Calculated properties

According to rVV10, Ge4SSe3 (P21/m) has a ΔE$_f$ of -0.3 eV/atom.